DFT results

NH2/NH-terminated β-Si3N4(0001) (6.0 and 6.0 nm⁻², respectively), reaction N-AlMe(NH2)* + NH3 → N-Al(NH2)2* + CH4 (co-reactant's ligand exchange; following N-H* + AlMe3 → N-AlMe2* + CH4 and then N-AlMe2* + NH3 → N-AlMe(NH2)* + CH4; the grafted Al is bonded to one N and two NH2 of the surface), 1.50 nm² cell
functional: r2SCAN+rVV10
final length of the Al-N bond formed in the reaction: 1.85 Å
final length of the H-N bond formed in the reaction: 1.02 Å